Relaxed structures from a DFT study of Rh on Hf's site in HfZrO4 (P-1)

They can include metastable forms and reference structures, such as a clean host or a free molecule. Learned potentials proposed many of the starting structures, and made any amorphous part.

A periodic cell (Hf11O48RhZr12, charge -4, net moment 1 μB), relaxed in HSE06 with forces of up to 0.16 eV/Å left:
72
Lattice="-6.0065 5.1987 -5.2178 -6.0416 -5.2094 -5.2139 -3.3502 0.0228 10.493" pbc="T T T"
O -8.604 -0.984 -7.015
Zr -10.268 0.242 -6.723
Hf -7.362 -2.437 -6.277
Hf -7.311 2.796 -6.298
O -9.019 1.691 -5.939
O -10.969 -1.272 -5.299
O -6.484 -4.058 -5.22
O -11.351 1.294 -5.014
O -6.228 1.312 -5.019
O -8.184 -1.734 -4.393
O -8.078 3.511 -4.42
Hf -9.856 -2.841 -4.096
Hf -9.776 2.394 -4.069
Zr -6.898 -0.285 -3.698
Zr -12.065 -0.21 -3.645
O -8.597 0.907 -3.349
O -10.508 -1.35 -2.703
O -5.334 3.849 -2.705
O -5.431 -1.237 -2.594
O -5.84 1.37 -2.45
O -10.917 1.357 -2.427
O -5.958 -4.013 -2.318
O -7.773 -0.99 -1.857
O -12.805 -0.899 -1.783
O -2.568 -0.923 -1.816
O -7.707 4.25 -1.8
Zr -9.364 0.221 -1.478
Zr -4.283 0.22 -1.504
Hf -6.459 -2.403 -1.133
Hf -6.478 2.834 -1.062
O -8.192 -3.539 -0.758
O -8.134 1.672 -0.718
O -3.095 1.709 -0.726
O -10.046 -1.303 -0.108
O -4.883 -1.296 -0.067
O -5.397 1.259 0.139
O -10.404 1.197 0.186
O -7.286 -1.662 0.646
O -12.354 -1.696 0.826
O -7.233 3.503 0.838
Hf -8.952 -2.814 1.105
Hf -8.944 2.361 1.188
Zr -6.045 -0.283 1.502
Zr -0.839 -0.135 1.52
Zr -11.175 -0.217 1.628
O -7.729 -4.264 1.873
O -7.685 0.904 1.893
O -2.629 0.888 1.859
O -12.833 0.83 1.996
O -9.61 -1.365 2.503
O -4.453 -1.308 2.532
O -9.561 3.845 2.575
O -10.061 -3.852 2.733
O -4.955 1.328 2.772
O -9.979 1.291 2.866
O -6.936 -1.197 3.096
Zr -3.365 0.198 3.742
Zr -8.509 -4.91 3.817
Zr -8.335 0.12 3.835
Hf -5.578 2.832 4.165
Hf -5.68 -2.357 4.26
O -7.23 -3.587 4.52
O -7.28 1.748 4.486
O -9.355 -1.144 5.073
O -3.974 -1.314 5.171
O -9.079 3.937 5.177
O -6.577 -0.746 5.391
O -4.459 1.282 5.364
Hf -8.041 2.42 6.399
Rh -6.822 -2.429 6.56
Zr -5.203 -0.229 6.767
O -6.81 1.041 7.226

A periodic cell (Hf11O48RhZr12, charge -5), relaxed in HSE06 with forces of up to 0.19 eV/Å left:
72
Lattice="-6.0065 5.1987 -5.2178 -6.0416 -5.2094 -5.2139 -3.3502 0.0228 10.493" pbc="T T T"
O -8.564 -0.905 -6.971
Zr -10.299 0.235 -6.718
Hf -7.38 2.809 -6.356
Hf -7.352 -2.423 -6.275
O -9.076 1.727 -5.97
O -10.972 -1.259 -5.294
O -6.506 -4.06 -5.224
O -11.374 1.289 -5.026
O -6.241 1.303 -5.047
O -8.15 -1.755 -4.357
O -8.06 3.452 -4.38
Hf -9.848 -2.835 -4.096
Hf -9.791 2.395 -4.059
Zr -6.872 -0.281 -3.695
Zr -12.084 -0.214 -3.646
O -8.607 0.873 -3.39
O -10.498 -1.36 -2.703
O -5.326 3.848 -2.7
O -5.409 -1.226 -2.574
O -10.921 1.342 -2.456
O -5.853 1.377 -2.468
O -5.98 -4.005 -2.324
O -7.743 -0.962 -1.828
O -12.803 -0.917 -1.786
O -7.685 4.278 -1.784
O -2.441 -0.694 -1.603
Zr -9.37 0.211 -1.511
Zr -4.262 0.231 -1.489
Hf -6.458 -2.404 -1.124
Hf -6.481 2.828 -1.067
O -8.229 -3.495 -0.808
O -8.142 1.687 -0.759
O -3.139 1.821 -0.763
O -10.046 -1.313 -0.116
O -4.882 -1.295 -0.056
O -10.384 1.165 0.126
O -5.39 1.254 0.136
O -7.265 -1.708 0.7
O -12.348 -1.709 0.842
O -7.215 3.458 0.84
Hf -8.972 -2.817 1.093
Hf -8.975 2.377 1.158
Zr -6.042 -0.279 1.524
Zr -0.849 -0.149 1.5
Zr -11.202 -0.167 1.624
O -7.794 -4.353 1.768
O -2.651 0.854 1.816
O -12.908 0.769 1.949
O -7.703 0.901 1.853
O -9.612 -1.351 2.495
O -4.432 -1.307 2.522
O -9.512 3.853 2.586
O -10.062 -3.819 2.729
O -9.96 1.284 2.85
O -4.958 1.332 2.766
O -6.891 -1.096 3.173
Zr -3.378 0.183 3.743
Zr -8.557 -4.945 3.79
Zr -8.388 0.148 3.804
Hf -5.576 2.822 4.172
O -7.294 -3.595 4.306
Hf -5.73 -2.405 4.35
O -7.27 1.718 4.495
O -9.335 -1.147 5.078
O -3.927 -1.302 5.169
O -9.089 3.928 5.181
O -4.474 1.268 5.36
O -6.533 -0.858 5.518
Hf -8.053 2.413 6.387
Rh -6.601 -2.474 6.709
Zr -5.18 -0.245 6.836
O -6.829 1.025 7.221

A periodic cell (Hf11O48RhZr12, charge +3, net moment 4 μB), relaxed in HSE06 with forces of up to 0.17 eV/Å left:
72
Lattice="-6.0065 5.1987 -5.2178 -6.0416 -5.2094 -5.2139 -3.3502 0.0228 10.493" pbc="T T T"
O -8.596 -0.856 -7.117
Zr -10.333 0.17 -6.639
Hf -7.393 -2.335 -6.326
Hf -7.35 2.777 -6.295
O -9.082 1.685 -6.031
O -10.907 -1.296 -5.29
O -6.23 1.245 -5.103
O -6.156 -3.829 -4.985
O -11.363 1.261 -5.01
O -8.111 -1.683 -4.479
O -8.094 3.482 -4.405
Hf -9.798 -2.809 -4.073
Hf -9.781 2.375 -4.118
Zr -6.906 -0.246 -3.696
Zr -12.059 -0.223 -3.648
O -8.592 0.86 -3.398
O -5.357 -1.729 -2.885
O -10.458 -1.333 -2.671
O -5.363 3.765 -2.695
O -5.76 1.212 -2.452
O -10.892 1.351 -2.451
O -6.091 -4.205 -2.189
O -2.523 -0.942 -1.863
O -7.585 -0.915 -1.81
O -12.783 -0.843 -1.759
O -7.669 4.29 -1.772
Zr -14.496 0.195 -1.464
Zr -9.319 0.211 -1.504
Zr -4.153 0.209 -1.468
Hf -6.5 -2.477 -1.036
Hf -6.377 2.707 -1.029
O -2.992 1.688 -0.763
O -8.178 1.774 -0.803
O -8.244 -3.499 -0.715
O -4.915 -1.285 -0.16
O -10.018 -1.225 -0.048
O -10.519 1.324 0.162
O -5.317 1.281 0.158
O -7.214 -1.733 0.827
O -12.4 -1.601 0.836
O -7.19 3.496 0.801
Hf -8.915 2.428 1.121
Hf -8.921 -2.8 1.159
Zr -11.099 -0.2 1.543
Zr -6.03 -0.228 1.519
Zr -0.874 -0.201 1.512
O -7.734 0.902 1.822
O -13.128 1.162 1.811
O -7.752 -4.295 1.893
O -2.604 0.9 1.868
O -9.608 -1.313 2.538
O -4.421 -1.324 2.503
O -9.537 3.889 2.549
O -10.084 -3.856 2.824
O -10.054 1.368 2.758
O -4.939 1.38 2.774
O -6.733 -0.864 3.432
Zr -8.418 0.275 3.722
Zr -3.449 0.309 3.748
Hf -5.495 -2.369 4.09
Hf -5.564 2.877 4.191
O -7.296 -3.401 4.444
O -7.271 1.772 4.472
O -9.051 -1.28 5.129
O -4.081 -1.214 5.162
O -9.148 3.979 5.161
O -4.502 1.343 5.409
O -6.433 -1.684 6.014
Rh -7.964 -2.671 6.114
Hf -8.023 2.391 6.365
Zr -5.082 -0.127 6.834
O -6.824 0.891 7.092

A periodic cell (Hf11O48RhZr12, charge +5, net moment 4 μB), relaxed in HSE06 with forces of up to 0.14 eV/Å left:
72
Lattice="-6.0065 5.1987 -5.2178 -6.0416 -5.2094 -5.2139 -3.3502 0.0228 10.493" pbc="T T T"
O -8.564 -0.855 -7.083
Zr -10.3 0.141 -6.672
Hf -7.399 -2.356 -6.305
Hf -7.35 2.761 -6.317
O -9.096 1.692 -6.076
O -10.956 -1.292 -5.291
O -6.247 -3.917 -5.052
O -6.219 1.184 -5.123
O -11.425 1.252 -5.133
O -8.155 -1.609 -4.44
O -8.086 3.347 -4.367
Hf -9.879 2.426 -4.193
Hf -9.836 -2.802 -4.097
Zr -6.778 -0.297 -3.688
Zr -12.065 -0.231 -3.655
O -8.586 0.847 -3.475
O -5.278 -1.469 -2.742
O -10.456 -1.328 -2.675
O -5.332 3.866 -2.715
O -5.802 -3.805 -2.628
O -10.898 1.344 -2.508
O -5.791 1.313 -2.495
O -7.605 -0.853 -1.814
O -2.477 -0.869 -1.788
O -12.767 -0.842 -1.748
O -7.616 4.349 -1.749
Zr -14.499 0.166 -1.45
Zr -9.37 0.168 -1.455
Zr -4.176 0.231 -1.501
Hf -6.486 -2.369 -1.063
Hf -6.463 2.774 -1.064
O -8.241 1.748 -0.821
O -3.015 1.732 -0.781
O -8.165 -3.461 -0.745
O -4.871 -1.276 -0.104
O -10.003 -1.246 -0.037
O -10.562 1.283 0.141
O -5.333 1.259 0.132
O -12.375 -1.65 0.846
O -7.21 -1.619 0.83
O -7.23 3.418 0.867
Hf -8.881 -2.79 1.148
Hf -9.026 2.493 1.08
Zr -0.954 -0.272 1.543
Zr -5.897 -0.227 1.543
Zr -11.074 -0.239 1.553
O -7.689 0.938 1.817
O -2.62 0.883 1.835
O -12.948 1.032 1.837
O -7.718 -4.267 1.921
O -4.429 -1.356 2.519
O -9.556 3.897 2.539
O -9.556 -1.308 2.568
O -10.009 1.354 2.727
O -10.071 -3.836 2.806
O -4.926 1.351 2.763
O -6.752 -0.893 3.487
Zr -3.326 0.259 3.747
Zr -8.45 0.207 3.805
Hf -5.562 -2.428 4.092
Hf -5.553 2.837 4.174
O -7.283 1.756 4.413
O -7.364 -3.453 4.615
O -9.08 -1.367 5.231
O -4.177 -1.264 5.186
O -9.167 3.928 5.166
O -4.427 1.329 5.396
O -6.55 -1.777 6.174
Rh -8.134 -2.846 6.312
Hf -8.037 2.43 6.342
Zr -5.072 -0.058 6.861
O -6.853 0.867 7.039

A periodic cell (Hf11O48RhZr12, charge +5), relaxed in DD-RSH-CAM with forces of up to 0.15 eV/Å left:
72
Lattice="-6.0065 5.1987 -5.2178 -6.0416 -5.2094 -5.2139 -3.3502 0.0228 10.493" pbc="T T T"
O -10.626 1.204 -8.419
O -8.586 -0.861 -7.224
Zr -10.222 0.066 -6.509
Hf -7.443 -2.329 -6.402
Hf -7.354 2.783 -6.324
O -9.012 1.593 -5.986
O -10.926 -1.342 -5.256
O -6.196 1.319 -5.116
O -6.218 -3.591 -4.951
O -11.353 1.238 -5.042
O -8.158 -1.58 -4.583
O -8.175 3.543 -4.539
Hf -9.764 -2.83 -4.062
Hf -9.829 2.396 -4.142
Zr -12.044 -0.258 -3.657
Zr -6.991 -0.105 -3.728
Zr -6.951 4.846 -3.638
O -8.601 0.971 -3.338
O -5.446 -1.518 -2.956
O -10.446 -1.359 -2.684
O -5.339 3.787 -2.661
O -5.746 1.241 -2.466
O -10.906 1.324 -2.456
O -5.756 -4.051 -2.373
O -2.62 -1.05 -2.013
O -7.609 -0.922 -1.874
O -7.717 4.168 -1.873
O -12.771 -0.941 -1.811
Zr -14.404 0.135 -1.468
Zr -9.329 0.207 -1.498
Zr -4.164 0.244 -1.492
Hf -6.505 -2.37 -0.996
Hf -6.46 2.743 -1.044
O -8.087 -3.583 -0.688
O -8.155 1.649 -0.696
O -2.946 1.643 -0.745
O -4.904 -1.272 -0.183
O -9.951 -1.278 -0.079
O -10.534 1.28 0.155
O -5.279 1.275 0.174
O -7.192 -1.673 0.809
O -12.349 -1.58 0.783
O -7.257 3.547 0.753
Hf -8.919 2.416 1.116
Hf -8.841 -2.841 1.156
Zr -10.962 -0.284 1.482
Zr -5.977 -0.177 1.545
O -7.658 0.954 1.899
O -2.473 0.959 1.918
O -7.673 -4.271 1.954
O -9.57 -1.362 2.512
O -4.478 -1.349 2.501
O -9.54 3.885 2.566
O -10.039 1.345 2.729
O -10.033 -3.896 2.843
O -4.84 1.315 2.785
O -6.785 -0.923 3.523
Zr -8.382 0.348 3.707
Zr -3.318 0.209 3.752
Hf -5.538 -2.448 4.08
Hf -5.495 2.816 4.172
O -7.209 1.748 4.516
O -7.309 -3.511 4.619
O -9.145 -1.204 5.089
O -4.186 -1.281 5.196
O -9.174 4.034 5.189
O -4.38 1.313 5.408
Rh -8.217 -2.481 6.094
O -6.655 -1.763 6.066
Hf -7.968 2.434 6.371
Zr -5.02 -0.08 6.86
O -6.758 0.953 7.114

A periodic cell (Hf11O48RhZr12, charge +5, net moment 2 μB), relaxed in DD-RSH-CAM with forces of up to 0.18 eV/Å left:
72
Lattice="-6.0065 5.1987 -5.2178 -6.0416 -5.2094 -5.2139 -3.3502 0.0228 10.493" pbc="T T T"
O -10.523 1.204 -8.378
O -8.581 -0.841 -7.228
Zr -10.223 0.09 -6.529
Hf -7.441 -2.296 -6.407
Hf -7.382 2.78 -6.306
O -9.006 1.6 -5.962
O -10.924 -1.335 -5.26
O -6.195 1.364 -5.104
O -11.348 1.24 -5.039
O -6.47 -3.622 -4.82
O -8.148 -1.596 -4.566
O -8.161 3.521 -4.499
Hf -9.766 -2.829 -4.06
Hf -9.823 2.39 -4.125
Zr -6.973 -0.106 -3.756
Zr -12.009 -0.259 -3.676
Zr -6.95 4.846 -3.621
O -8.596 0.945 -3.353
O -5.443 -1.579 -2.977
O -10.436 -1.36 -2.687
O -5.343 3.764 -2.661
O -5.75 1.216 -2.456
O -5.721 -4.054 -2.393
O -10.903 1.327 -2.448
O -2.59 -0.995 -1.949
O -7.587 -0.948 -1.897
O -12.752 -0.958 -1.827
O -7.699 4.182 -1.835
Zr -14.443 -0.012 -1.602
Zr -9.316 0.189 -1.516
Zr -4.149 0.272 -1.453
Hf -6.494 -2.383 -0.982
Hf -6.45 2.737 -1.038
O -2.986 1.706 -0.754
O -8.085 -3.58 -0.673
O -8.159 1.641 -0.711
O -4.897 -1.276 -0.171
O -9.947 -1.277 -0.087
O -10.561 1.287 0.148
O -5.287 1.276 0.192
O -7.198 -1.675 0.802
O -12.357 -1.565 0.773
O -7.246 3.537 0.772
Hf -8.906 2.384 1.098
Hf -8.847 -2.836 1.164
Zr -10.967 -0.28 1.48
Zr -5.992 -0.184 1.555
O -7.672 0.939 1.884
O -2.484 0.952 1.926
O -7.65 -4.262 1.955
O -9.576 -1.363 2.491
O -4.457 -1.348 2.514
O -9.553 3.863 2.533
O -10.042 1.345 2.737
O -4.841 1.315 2.799
O -10.023 -3.906 2.881
O -6.785 -0.947 3.474
Zr -8.393 0.339 3.72
Zr -3.298 0.217 3.764
Hf -5.484 -2.384 4.072
Hf -5.482 2.801 4.181
O -7.197 1.734 4.521
O -7.465 -3.473 4.616
O -9.155 -1.153 5.035
O -4.131 -1.267 5.17
O -9.177 4.08 5.184
O -4.388 1.317 5.43
Rh -8.228 -2.533 6.041
O -6.544 -1.677 5.996
Hf -7.964 2.437 6.377
Zr -5.08 -0.089 6.85
O -6.765 0.974 7.134

A periodic cell (Hf11O48RhZr12, charge +4, net moment 3 μB), relaxed in DD-RSH-CAM with forces of up to 0.24 eV/Å left:
72
Lattice="-6.0065 5.1987 -5.2178 -6.0416 -5.2094 -5.2139 -3.3502 0.0228 10.493" pbc="T T T"
O -10.492 1.158 -8.383
O -8.556 -0.863 -7.194
Zr -10.206 0.062 -6.511
Hf -7.417 -2.365 -6.347
Hf -7.371 2.774 -6.299
O -9.013 1.608 -5.964
O -10.951 -1.345 -5.261
O -6.202 1.305 -5.103
O -6.279 -3.755 -5.018
O -11.349 1.235 -5.027
O -8.194 -1.593 -4.558
O -8.144 3.527 -4.489
Hf -9.8 -2.827 -4.07
Hf -9.806 2.38 -4.126
Zr -6.959 -0.18 -3.734
Zr -6.918 4.901 -3.669
Zr -12.062 -0.234 -3.641
O -8.595 0.935 -3.346
O -5.486 -1.59 -2.958
O -10.488 -1.34 -2.681
O -5.334 3.774 -2.675
O -5.76 1.236 -2.461
O -5.7 -4.083 -2.384
O -10.898 1.353 -2.444
O -2.556 -0.977 -1.931
O -7.631 -0.92 -1.853
O -7.672 4.23 -1.851
O -12.801 -0.883 -1.762
Zr -14.53 0.091 -1.496
Zr -9.325 0.207 -1.51
Zr -4.167 0.236 -1.491
Hf -6.464 2.758 -1.06
Hf -6.466 -2.372 -1.049
O -3 1.676 -0.753
O -8.064 -3.571 -0.697
O -8.188 1.687 -0.714
O -4.891 -1.283 -0.185
O -9.965 -1.266 -0.083
O -10.572 1.298 0.18
O -5.312 1.266 0.173
O -7.187 -1.67 0.777
O -12.353 -1.593 0.801
O -7.251 3.543 0.789
Hf -8.842 -2.824 1.129
Hf -8.906 2.401 1.124
Zr -10.968 -0.299 1.509
Zr -5.998 -0.189 1.54
O -7.686 0.927 1.879
O -2.496 0.963 1.906
O -7.683 -4.23 1.998
O -9.56 -1.373 2.5
O -4.444 -1.328 2.501
O -9.537 3.887 2.557
O -10.042 1.345 2.746
O -10.063 -3.895 2.811
O -4.857 1.334 2.783
O -6.777 -0.948 3.48
Zr -3.289 0.243 3.732
Zr -8.405 0.318 3.728
Hf -5.45 -2.361 4.078
Hf -5.521 2.832 4.174
O -7.216 1.737 4.504
O -7.327 -3.434 4.608
O -9.157 -1.185 5.044
O -4.111 -1.25 5.18
O -9.161 3.982 5.183
O -4.385 1.326 5.392
Rh -8.217 -2.565 6.053
O -6.549 -1.665 6.056
Hf -7.993 2.419 6.377
Zr -5.064 -0.08 6.84
O -6.782 0.942 7.106

A periodic cell (Hf11O48RhZr12, charge +3, net moment 2 μB), relaxed in DD-RSH-CAM with forces of up to 0.36 eV/Å left:
72
Lattice="-6.0065 5.1987 -5.2178 -6.0416 -5.2094 -5.2139 -3.3502 0.0228 10.493" pbc="T T T"
O -10.499 1.128 -8.406
O -8.551 -0.859 -7.189
Zr -10.196 0.078 -6.513
Hf -7.403 -2.37 -6.346
Hf -7.342 2.798 -6.305
O -9.012 1.629 -5.973
O -10.945 -1.339 -5.267
O -6.202 1.315 -5.099
O -6.292 -3.733 -4.997
O -11.342 1.24 -5.029
O -8.188 -1.597 -4.549
O -8.13 3.522 -4.483
Hf -9.795 -2.835 -4.081
Hf -9.806 2.39 -4.117
Zr -6.951 -0.184 -3.725
Zr -6.911 4.91 -3.678
Zr -12.06 -0.246 -3.649
O -8.602 0.937 -3.347
O -5.486 -1.533 -2.899
O -10.476 -1.352 -2.691
O -5.335 3.778 -2.677
O -5.764 1.252 -2.464
O -5.7 -4.08 -2.379
O -10.919 1.344 -2.439
O -2.549 -0.958 -1.905
O -7.673 4.234 -1.851
O -12.789 -0.908 -1.787
O -7.649 -0.911 -1.842
Zr -9.337 0.219 -1.508
Zr -4.179 0.227 -1.504
Zr -14.446 0.194 -1.438
Hf -6.47 -2.362 -1.056
Hf -6.465 2.761 -1.063
O -3.004 1.682 -0.767
O -8.081 -3.564 -0.728
O -8.181 1.69 -0.725
O -4.894 -1.28 -0.175
O -9.97 -1.273 -0.089
O -10.532 1.278 0.18
O -5.312 1.266 0.166
O -7.189 -1.677 0.777
O -12.35 -1.6 0.803
O -7.248 3.537 0.774
Hf -8.842 -2.835 1.118
Hf -8.918 2.411 1.127
Zr -10.967 -0.298 1.504
Zr -6.001 -0.195 1.547
O -7.695 -4.27 1.941
O -7.693 0.933 1.872
O -2.514 0.942 1.893
O -9.559 -1.372 2.489
O -4.46 -1.34 2.501
O -9.544 3.875 2.556
O -10.042 -3.891 2.819
O -10.048 1.339 2.753
O -4.86 1.332 2.782
O -6.764 -0.902 3.467
Zr -3.312 0.214 3.732
Zr -8.402 0.315 3.728
Hf -5.557 -2.415 4.108
Hf -5.521 2.833 4.168
O -7.22 1.744 4.505
O -7.305 -3.493 4.573
O -9.16 -1.177 5.046
O -4.152 -1.271 5.184
O -9.146 4.011 5.179
O -4.381 1.309 5.395
Rh -8.199 -2.552 6.078
O -6.572 -1.687 6.101
Hf -7.989 2.418 6.377
Zr -5.042 -0.101 6.856
O -6.777 0.94 7.105

A periodic cell (Hf11O48RhZr12, charge +2, net moment 3 μB), relaxed in DD-RSH-CAM with forces of up to 0.12 eV/Å left:
72
Lattice="-6.0065 5.1987 -5.2178 -6.0416 -5.2094 -5.2139 -3.3502 0.0228 10.493" pbc="T T T"
O -8.596 -0.867 -7.132
Zr -10.336 0.185 -6.629
Hf -7.432 -2.345 -6.329
Hf -7.353 2.809 -6.288
O -9.063 1.682 -6.029
O -10.957 -1.296 -5.298
O -6.218 1.257 -5.104
O -6.172 -3.817 -4.982
O -11.346 1.261 -4.999
O -8.158 -1.667 -4.501
O -8.107 3.507 -4.459
Hf -9.825 -2.832 -4.092
Hf -9.773 2.384 -4.124
Zr -6.917 -0.252 -3.697
Zr -12.061 -0.235 -3.651
O -8.584 0.897 -3.367
O -5.382 -1.554 -2.862
O -10.483 -1.355 -2.691
O -5.335 3.803 -2.7
O -5.769 1.264 -2.469
O -10.89 1.332 -2.438
O -5.943 -4.096 -2.252
O -2.537 -0.94 -1.896
O -12.786 -0.88 -1.772
O -7.63 -0.938 -1.837
O -7.721 4.213 -1.827
Zr -9.315 0.201 -1.502
Zr -4.205 0.194 -1.505
Zr -14.469 0.194 -1.438
Hf -6.458 -2.461 -1.088
Hf -6.468 2.779 -1.063
O -3.015 1.671 -0.772
O -8.182 -3.517 -0.707
O -8.168 1.678 -0.718
O -4.907 -1.285 -0.163
O -10.02 -1.241 -0.069
O -10.521 1.315 0.175
O -5.333 1.266 0.161
O -7.202 -1.701 0.809
O -12.388 -1.608 0.819
O -7.233 3.514 0.798
Hf -8.879 -2.794 1.141
Hf -8.918 2.403 1.138
Zr -11.083 -0.229 1.534
Zr -6.021 -0.214 1.532
Zr -0.882 -0.214 1.601
O -13.015 1.141 1.809
O -7.732 -4.285 1.918
O -7.716 0.911 1.878
O -2.573 0.923 1.88
O -9.61 -1.324 2.52
O -4.469 -1.349 2.491
O -9.542 3.894 2.559
O -10.061 -3.866 2.834
O -4.894 1.339 2.785
O -10.052 1.367 2.762
O -6.758 -0.889 3.48
Zr -3.33 0.235 3.738
Zr -8.429 0.281 3.73
Hf -5.509 -2.403 4.082
Hf -5.543 2.836 4.176
O -7.28 -3.449 4.49
O -7.257 1.753 4.489
O -9.127 -1.261 5.11
O -4.123 -1.246 5.179
O -9.143 3.99 5.182
O -4.442 1.335 5.417
Rh -8.073 -2.629 6.082
O -6.505 -1.67 6.054
Hf -8.022 2.403 6.365
Zr -5.044 -0.079 6.858
O -6.807 0.907 7.083

A periodic cell (Hf11O48RhZr12, charge +1, net moment 2 μB), relaxed in DD-RSH-CAM with forces of up to 0.16 eV/Å left:
72
Lattice="-6.0065 5.1987 -5.2178 -6.0416 -5.2094 -5.2139 -3.3502 0.0228 10.493" pbc="T T T"
O -8.588 -0.868 -7.118
Zr -10.328 0.188 -6.635
Hf -7.402 -2.378 -6.315
Hf -7.361 2.811 -6.292
O -9.07 1.691 -6.027
O -10.953 -1.287 -5.301
O -6.224 1.252 -5.1
O -6.209 -3.85 -5.035
O -11.35 1.263 -5.003
O -8.144 -1.674 -4.485
O -8.103 3.496 -4.442
Hf -9.826 -2.83 -4.1
Hf -9.781 2.385 -4.103
Zr -6.9 -0.262 -3.693
Zr -12.064 -0.226 -3.638
O -8.593 0.893 -3.363
O -5.349 -1.478 -2.809
O -10.49 -1.349 -2.691
O -5.325 3.831 -2.713
O -5.79 1.297 -2.469
O -10.904 1.342 -2.419
O -5.917 -4.051 -2.294
O -2.536 -0.909 -1.85
O -12.808 -0.892 -1.776
O -7.644 -0.938 -1.836
O -7.697 4.239 -1.829
Zr -9.329 0.213 -1.497
Zr -4.221 0.2 -1.507
Zr -14.514 0.207 -1.449
Hf -6.459 -2.442 -1.087
Hf -6.47 2.794 -1.066
O -3.025 1.691 -0.767
O -8.18 -3.527 -0.712
O -8.156 1.683 -0.726
O -10.03 -1.265 -0.071
O -4.914 -1.285 -0.138
O -10.482 1.281 0.174
O -5.338 1.269 0.152
O -7.227 -1.702 0.791
O -12.394 -1.605 0.817
O -7.225 3.516 0.802
Hf -8.906 -2.822 1.133
Hf -8.918 2.403 1.136
Zr -11.076 -0.239 1.543
Zr -6.034 -0.23 1.527
Zr -0.88 -0.195 1.573
O -12.961 1.149 1.825
O -7.727 -4.274 1.928
O -7.721 0.919 1.879
O -2.578 0.922 1.866
O -9.605 -1.332 2.522
O -4.467 -1.34 2.497
O -9.572 3.881 2.545
O -10.066 -3.864 2.814
O -4.898 1.347 2.774
O -10.049 1.354 2.775
O -6.775 -0.907 3.41
Zr -3.334 0.23 3.729
Zr -8.429 0.26 3.741
Hf -5.542 -2.368 4.145
Hf -5.554 2.834 4.173
O -7.283 -3.473 4.525
O -7.252 1.731 4.5
O -9.099 -1.27 5.126
O -4.055 -1.26 5.144
O -9.147 3.977 5.17
O -4.459 1.3 5.402
O -6.388 -1.652 6.011
Rh -8.018 -2.646 6.125
Hf -8.029 2.404 6.368
Zr -5.139 -0.174 6.803
O -6.82 0.942 7.114

A periodic cell (Hf11O48RhZr12, net moment 1 μB), relaxed in DD-RSH-CAM with forces of up to 0.11 eV/Å left:
72
Lattice="-6.0065 5.1987 -5.2178 -6.0416 -5.2094 -5.2139 -3.3502 0.0228 10.493" pbc="T T T"
O -8.595 -0.88 -7.095
Zr -10.293 0.255 -6.739
Hf -7.385 -2.378 -6.325
Hf -7.362 2.805 -6.302
O -9.055 1.699 -5.98
O -10.957 -1.27 -5.338
O -6.204 -3.868 -5.064
O -6.236 1.23 -5.103
O -11.356 1.282 -5.029
O -8.132 -1.689 -4.482
O -8.099 3.505 -4.442
Hf -9.833 -2.818 -4.126
Hf -9.771 2.375 -4.103
Zr -6.888 -0.286 -3.684
Zr -12.063 -0.218 -3.674
O -8.589 0.887 -3.358
O -5.356 -1.48 -2.765
O -10.499 -1.345 -2.721
O -5.357 3.812 -2.737
O -5.793 1.289 -2.471
O -10.909 1.337 -2.437
O -5.958 -4.026 -2.319
O -2.53 -0.905 -1.85
O -12.81 -0.894 -1.796
O -7.66 -0.94 -1.831
O -7.699 4.255 -1.832
Zr -14.509 0.209 -1.46
Zr -9.339 0.21 -1.495
Zr -4.23 0.188 -1.515
Hf -6.467 -2.435 -1.08
Hf -6.462 2.812 -1.082
O -3.028 1.692 -0.788
O -8.204 -3.507 -0.723
O -8.157 1.685 -0.734
O -10.064 -1.252 -0.093
O -4.918 -1.275 -0.123
O -5.343 1.272 0.141
O -10.482 1.297 0.164
O -12.39 -1.684 0.813
O -7.246 -1.688 0.795
O -7.229 3.521 0.791
Hf -8.944 -2.792 1.131
Hf -8.918 2.393 1.129
Zr -11.236 -0.164 1.544
Zr -6.032 -0.229 1.527
Zr -0.872 -0.185 1.551
O -2.595 0.919 1.846
O -12.949 1.014 1.845
O -7.735 -4.261 1.908
O -7.715 0.917 1.869
O -9.634 -1.317 2.523
O -4.47 -1.342 2.498
O -9.575 3.887 2.524
O -10.07 -3.86 2.8
O -4.905 1.349 2.763
O -10.037 1.366 2.774
O -6.782 -0.915 3.407
Zr -8.46 0.236 3.723
Zr -3.336 0.238 3.718
Hf -5.543 -2.375 4.141
Hf -5.569 2.83 4.161
O -7.256 -3.511 4.523
O -7.274 1.717 4.476
O -9.084 -1.292 5.138
O -4.058 -1.253 5.133
O -9.149 3.958 5.143
O -4.471 1.296 5.393
O -6.381 -1.685 6.014
Rh -7.977 -2.716 6.137
Hf -8.039 2.387 6.353
Zr -5.144 -0.183 6.79
O -6.838 0.911 7.096
